PbMg8Si7F48 (R-3), temperature: 1200 by PET-MAD corrected by r2SCAN, by classical dynamics => mean linear thermal expansion coefficient from 300 to 1200 K by molecular dynamics with a DFT-corrected potential 27.9 ×10⁻⁶ K⁻¹